Simulation summary

## Sr2RhIr3Si4 [P-4m2]
DFT (r2SCAN) results
volume-normalized absorption cross section of a small nanosphere in water (400–700 nm): 21 μm²/μm³
volume-normalized absorption cross section of a small nanosphere in water (700–1350 nm): 5.4 μm²/μm³

## Tl2Te2Se3 [C2/m]
r2SCAN+rVV10 results
volume-normalized absorption cross section of a small nanosphere in water (400–700 nm): 11 μm²/μm³
volume-normalized absorption cross section of a small nanosphere in water (700–1350 nm): 7.5 μm²/μm³

## Sr₂Au₄Zn₃Si [P4̄m2]
DFT (r2SCAN) results
volume-normalized absorption cross section of a small nanosphere in water (400–700 nm): 19 μm²/μm³
volume-normalized absorption cross section of a small nanosphere in water (700–1350 nm): 4.0 μm²/μm³

## MgTi2Ir2 [P4/mbm]
DFT (r2SCAN) results
volume-normalized absorption cross section of a small nanosphere in water (400–700 nm): 11 μm²/μm³
volume-normalized absorption cross section of a small nanosphere in water (700–1350 nm): 5.6 μm²/μm³

## La₂Sc₂Bi₂P [I4/mmm]
r2SCAN+rVV10 results
volume-normalized absorption cross section of a small nanosphere in water (400–700 nm): 13 μm²/μm³
volume-normalized absorption cross section of a small nanosphere in water (700–1350 nm): 9.4 μm²/μm³

## Ta₃NbRu₂ [Cmmm]
DFT (r2SCAN) results
volume-normalized absorption cross section of a small nanosphere in water (400–700 nm): 8.8 μm²/μm³
volume-normalized absorption cross section of a small nanosphere in water (700–1350 nm): 3.2 μm²/μm³

## Y₃Cu₃Ga₈ [Immm]
DFT (r2SCAN) results
volume-normalized absorption cross section of a small nanosphere in water (400–700 nm): 11 μm²/μm³
volume-normalized absorption cross section of a small nanosphere in water (700–1350 nm): 3.7 μm²/μm³

## Ti2Ir3Pt3 [Pmmm]
DFT (r2SCAN) results
volume-normalized absorption cross section of a small nanosphere in water (400–700 nm): 5.7 μm²/μm³
volume-normalized absorption cross section of a small nanosphere in water (700–1350 nm): 2.7 μm²/μm³

## Sr2HoReO6 [Fm-3m]
DFT (r2SCAN) results
volume-normalized absorption cross section of a small nanosphere in water (400–700 nm): 0.15 μm²/μm³
volume-normalized absorption cross section of a small nanosphere in water (700–1350 nm): 1.9 μm²/μm³

## Y₃Mg₃CuZnGa [P6̄]
DFT (r2SCAN) results
volume-normalized absorption cross section of a small nanosphere in water (400–700 nm): 22 μm²/μm³
volume-normalized absorption cross section of a small nanosphere in water (700–1350 nm): 5.7 μm²/μm³

## Hf₆CN₅ [C2/m]
DFT (r2SCAN) results
volume-normalized absorption cross section of a small nanosphere in water (400–700 nm): 60 μm²/μm³
volume-normalized absorption cross section of a small nanosphere in water (700–1350 nm): 1.1 μm²/μm³

## LaMg₂Ir₂ [I4/mmm]
DFT (r2SCAN) results
volume-normalized absorption cross section of a small nanosphere in water (400–700 nm): 11 μm²/μm³
volume-normalized absorption cross section of a small nanosphere in water (700–1350 nm): 3.7 μm²/μm³

## oP10-iron tetraboride
DFT (r2SCAN) results
volume-normalized absorption cross section of a small nanosphere in water (400–700 nm): 7.3 μm²/μm³
volume-normalized absorption cross section of a small nanosphere in water (700–1350 nm): 8.3 μm²/μm³

## NbVRh₂ [P4/mmm]
DFT (r2SCAN) results
volume-normalized absorption cross section of a small nanosphere in water (400–700 nm): 8.8 μm²/μm³
volume-normalized absorption cross section of a small nanosphere in water (700–1350 nm): 3.9 μm²/μm³

## MoSi2-type FeAl₂
DFT (r2SCAN) results
volume-normalized absorption cross section of a small nanosphere in water (400–700 nm): 6.7 μm²/μm³
volume-normalized absorption cross section of a small nanosphere in water (700–1350 nm): 1.5 μm²/μm³

## Hf₃N₂ [P3̄m1]
DFT (r2SCAN) results
volume-normalized absorption cross section of a small nanosphere in water (400–700 nm): 17 μm²/μm³
volume-normalized absorption cross section of a small nanosphere in water (700–1350 nm): 5.5 μm²/μm³

## Nb₃CrMn₂ [P4/mmm]
DFT (r2SCAN) results
volume-normalized absorption cross section of a small nanosphere in water (400–700 nm): 7.5 μm²/μm³
volume-normalized absorption cross section of a small nanosphere in water (700–1350 nm): 3.6 μm²/μm³

## BaCuMgTe₃ [Cmcm]
r2SCAN+rVV10 results
volume-normalized absorption cross section of a small nanosphere in water (400–700 nm): 2.4 μm²/μm³
volume-normalized absorption cross section of a small nanosphere in water (700–1350 nm): 15 μm²/μm³

## TaNbMo₂B₄ [Amm2]
DFT (r2SCAN) results
volume-normalized absorption cross section of a small nanosphere in water (400–700 nm): 14 μm²/μm³
volume-normalized absorption cross section of a small nanosphere in water (700–1350 nm): 5.0 μm²/μm³

## Sr₈Pd₃Ag₂ [Cmmm]
DFT (r2SCAN) results
volume-normalized absorption cross section of a small nanosphere in water (400–700 nm): 47 μm²/μm³
volume-normalized absorption cross section of a small nanosphere in water (700–1350 nm): 6.8 μm²/μm³

## TiMoGe₄ [Cmmm]
DFT (r2SCAN) results
volume-normalized absorption cross section of a small nanosphere in water (400–700 nm): 9.7 μm²/μm³
volume-normalized absorption cross section of a small nanosphere in water (700–1350 nm): 3.9 μm²/μm³

## La₂Rh₃AgGe₄ [P4̄m2]
DFT (r2SCAN) results
volume-normalized absorption cross section of a small nanosphere in water (400–700 nm): 23 μm²/μm³
volume-normalized absorption cross section of a small nanosphere in water (700–1350 nm): 6.5 μm²/μm³

## Y₂MgSn₂ [Immm]
DFT (r2SCAN) results
volume-normalized absorption cross section of a small nanosphere in water (400–700 nm): 14 μm²/μm³
volume-normalized absorption cross section of a small nanosphere in water (700–1350 nm): 5.3 μm²/μm³

## ZrIr₂Pd [P4/mmm]
DFT (r2SCAN) results
volume-normalized absorption cross section of a small nanosphere in water (400–700 nm): 8.1 μm²/μm³
volume-normalized absorption cross section of a small nanosphere in water (700–1350 nm): 4.7 μm²/μm³